Calculated properties

tetragonal ScAuAg (I4mm, No. 107), uniaxial [110] strain of +2% by LDA -> average volume per atom 17.6 Å^3/atom